First-principles data

GGA-PBE run on Ti3Pd5 (space group P4/mmm), (110) surface, 9.3 Å film finished: mean distance to the nearest neighbour = 2.613 Å, distance between the film's outermost nuclei = 6.930 Å, shortest distance between two atoms = 2.579 Å
rVV10 run on SnGe3SSe3 (space group Pm), neutral S_Ge (site 2 of 3), cell size N_atoms = 32 finished: mean outward shift of the defect site's first shell of neighbours = 0.074 Å, largest shift of a host atom = 0.381 Å
MACE-MPA-0 (machine-learned potential) run on WGeSi (space group I4mm), neutral Ge_W, pure-element reservoirs, 27-atom supercell finished: formation energy = 3.07 eV
r²SCAN run on ScPb2NbO6 (space group Amm2), neutral Nb interstitial, 30-atom cell finished: net spin moment of the cell = 0.993 μB, largest spin moment on one atom = 0.648 μB
GGA-PBEsol run on gallium aluminum antimonide (Ga3AlSb4) (space group P3m1), (11-20) facet, d_slab = 8.6 Å finished: ionization potential = 4.89 eV
rev-vdW-DF2 run on C (space group Fmmm), neutral H interstitial, 24-atom cell finished: largest shift of a host atom = 0.272 Å
GGA-PBEsol run on intermetallic Cu3Al (010) (space group P21/m), d_slab = 5.4 Å finished: computed band gap = 0.00 eV
r²SCAN run on sodium lithium copper chloride (Na2LiCu3Cl6) (space group P31m) (remark: doubtful: it includes the strain energy of another functional's geometry) finished: formation energy = -1.25 eV per atom
GGA-PBEsol run on L12 Au3Ni (111), d_slab = 9.2 Å finished: mean distance to the nearest neighbour = 2.732 Å, distance between the film's outermost nuclei = 6.963 Å, shortest distance between two atoms = 2.682 Å
DFT-LDA run on mercury selenide (HgSe), film, in (110) orientation,, approx. thickness 9 Å, S instead of the outermost Se finished: electron affinity = 5.07 eV
rSCAN run on AgCu (space group P4/nmm), Cd substituting for Cu, 25% Cd finished: density of states within about 0.4 eV of the Fermi level = 0.268 states/eV per atom
GGA-PBEsol run on SiO2 (space group Pna21), neutral V_O (site 2 of 2), cell size N_atoms = 24 finished: mean outward shift of the defect site's first shell of neighbours = -0.299 Å, largest shift of a host atom = 0.587 Å
PW91 run on HfRh3 (space group Pm-3m), (111) surface, 9.1 Å film finished: density of states within about 0.2 eV of the Fermi level = 1.038 states/eV per atom
PBE0@PBE run on SiH (space group P-3m1), two-dimensional crystal, 1 monolayer finished: ionization potential = 5.86 eV
rev-vdW-DF2 run on TaNb2C3 (space group Immm), (010) surface, 8.9 Å film finished: work function = 3.96 eV
r²SCAN run on intermetallic AgCuAl3 (space group P3m1), Li_Ag, 1 of 6 replaced finished: lattice constant a = 4.209 Å, lattice constant c = 5.194 Å, mean distance from the doped site to its 11 nearest neighbours = 2.658 Å, change in volume per atom = -0.707 %
HSE06+D3(BJ) run on Li2ClF (110) (space group P4/mmm), d_slab = 16.5 Å finished: computed smallest direct gap = 7.649 eV
rev-vdW-DF2 run on MoReS2Se2 (space group Cm), sheet, 2 layers (remark: doubtful) finished: work function = 4.75 eV
PBE+D3(BJ) run on BiSb3Se2Te4 (space group P1) finished: lattice constant a = 4.214 Å, lattice constant b = 7.308 Å, lattice constant c = 10.11 Å
r²SCAN run on MgZn2As2P4 (space group P-42m), neutral As_Mg, cell size N_atoms = 36 finished: density of states within about 0.4 eV of the Fermi level = 0.275 states/eV per atom
MACE-MPA-0 (machine-learned potential) run on intermetallic Nb2W3 (space group Fmmm) finished: formation energy = -0.05 eV per atom
HSE06@PBE run on lead cadmium bromide (PbCdBr4) (space group P2/m), two-dimensional crystal, 2 layers thick finished: computed band gap = 3.65 eV
SevenNet-l3i5 (machine-learned potential) run on In2NP (110) (space group Pmc21), d_slab = 6.6 Å finished: surface energy = 0.57 J/m²
GGA-PBE run on Si5C2Ge3 (space group C2), Bi substituting for Ge (site 1 of 2), 1 in 9 finished: substitution energy = 2.00 eV